Simulation summary

With PBEsol on HSE06 geometries, we obtain for Na replacing Hf (Na_{Hf}) in monoclinic HfO2 in P2_1/c (charge -2, spin 1/2, about C1 symmetry, nucleus: Hf with 7 O at 2.04 to 2.26 Å, 4.01 Å from the atom with the most spin) (remark: this charge is never the stable one; the isotropic part lacks core polarization) an isotropic hyperfine coupling constant of ¹⁷⁷Hf of 7.09 MHz and a ¹⁷⁷Hf anisotropic hyperfine parameter b (A∥ = a + 2b) of 3.99 MHz.